Calculated properties

With PBE+D3(BJ), we obtain for Nb substituting for W (site 1 of 2) in WMoS3Se (P3m1) (1 in 6) an a-axis lattice constant of 3.196 Å, a ⟨d⟩ from the doped site to its 6 NNs of 2.495 Å and a change in average atomic volume of 0.505 %.
With PBE, we obtain for Ga substituting for Sn in a sheet of SnPS3 (1 in 6) an a-axis lattice constant of 6.649 Å, a vertical distance between the top and bottom atoms of 3.578 Å, a ⟨d⟩ from the doped site to its 6 NNs of 2.723 Å and a per-atom area change ΔA/A0 of -0.253 %.